| crystal | space group | system | method | remark | formation energy [eV/atom] | observed |
|---|---|---|---|---|---|---|
| tetragonal ordered PbZr0.5Ti0.5O3 | P4/mmm | - | SevenNet-l3i5 (machine-learned potential) | - | -2.32 | - |
| monoclinic CoMnBa4O6 | Cc | - | PBE+U | - | -2.52 | - |
| orthorhombic CrNbZrN3 | Imm2 | - | optB88-vdW | doubtful: it includes the strain energy of another functional's geometry | -1.41 | - |
| trigonal Bi2SnSb2Te7 | P-3m1 | - | r²SCAN | doubtful: it includes the strain energy of another functional's geometry | -0.19 | - |
| trigonal Ga3B3N5P | P3m1 | - | SevenNet-l3i5 (machine-learned potential) | doubtful: it includes the strain energy of another functional's geometry | -0.34 | - |
| hexagonal IrScSb | P-62m | - | LDA | - | -0.79 | - |
| monoclinic ordered Sn0.5Ge0.5Bi2S4 | C2/m | - | LDA | - | -0.39 | - |
| orthorhombic Ir2RuWO8 | Cmmm | - | GGA-PBE | - | -1.18 | - |
| tetragonal Ge2BC2 | I4/mmm | - | GGA-PBE | - | 0.88 | - |
| A15 GaNb3 | - | - | GGA-PBE | doubtful: it includes the strain energy of another functional's geometry | -0.16 | - |
| rhombohedral SnTi2MnO6 | R3 | - | GGA-PBEsol | - | -2.29 | - |
| La2NiO4 | Fmmm | - | LDA | doubtful: it includes the strain energy of another functional's geometry | -2.86 | - |
| MgCdTi4O8 | F-43m | - | GGA-PBEsol | - | -2.68 | - |
| cubic Sn3N4 | I-43d | - | WC | - | 0.23 | - |
| CaCd2ZnO4 | Cm | - | GGA-PBE | - | -1.57 | - |
| tetragonal HfPbO3 | P4mm | - | GGA-PBE | - | -2.61 | - |
| ZrNbCN | Pmm2 | - | r²SCAN | - | -0.77 | - |
| trigonal TaGeC2 | P3m1 | P3m1 order with 38% unlike pairs | MACE-MPA-0 (machine-learned potential) | - | 0.24 | - |
| trigonal BeMg2PAs | P3m1 | - | GGA-PBE | - | -0.44 | - |
| cubic Ru3Sb | Pm-3m | - | SevenNet-l3i5 (machine-learned potential) | - | 0.10 | - |
| In2O3 | C2/m | - | GGA-PBEsol | - | -1.52 | In2O3 (Ia-3): formation enthalpy -930.9 kJ/mol (298 K) |
| cubic PbVCs2I6 | Fm-3m | - | revPBE | - | -1.25 | - |
| cubic CdP2 | Pa-3 | - | PBE+D3(BJ) | doubtful: it includes the strain energy of another functional's geometry | 0.20 | - |
| trigonal Al2Zr4CN | P312 | - | GGA-PBE | doubtful: it includes the strain energy of another functional's geometry | -0.98 | - |
| monoclinic TiSi3O8 | C2/m | - | r²SCAN | doubtful: it includes the strain energy of another functional's geometry | -2.95 | - |
| rhombohedral Mg2Ge2N3Cl3 | R3 | - | PET-OMAD-S (machine-learned potential) | - | -0.73 | - |
| Ni5SiAs3 | C2/c | - | GGA-PBE | - | -0.14 | - |
| HfZr4N5 | Immm | - | MACE-MPA-0 (machine-learned potential) | - | -1.76 | - |
| monoclinic NiCo2Al | P21/m | - | r²SCAN | doubtful: it includes the strain energy of another functional's geometry | -0.19 | - |
| rhombohedral MoVN2 | R-3m | - | GGA-PBE | doubtful | -0.50 | - |
| CuPt-ordered InAs0.5Sb0.5 | R3m | - | PBEsol+D3(BJ) | - | -0.05 | - |
| monoclinic HfSiO4 | C2/c | - | GGA-PBEsol | - | -3.06 | HfSiO4 (hafnon (zircon structure), I41/amd): formation enthalpy -2050.6 kJ/mol (298 K, drop solution calorimetry) |